First-principles data

When a surface N atom (bonded to 3 Al, and to Al of the adsorbate; 1.7 Å below the adsorbate-free surface's top heavy atom) beside the adsorbed product of the step N-AlMe2* + NH3 → N-AlMe(NH2)* + CH4 (earlier: AlMe3 monomer binds at N-H and loses Me as CH4) on (10-10)-oriented AlN whose outermost Al atoms each carry one NH2 and whose outermost N atoms each carry one H (coverage 1.08 per nm²) is calculated with r2SCAN+rVV10 (remark: the product may have lower forms), the shortest N-Al bond distance is 1.88 Å, the maximum N–Al bond length is 1.90 Å and the N–Al bond length to the adsorbate is 1.93 Å.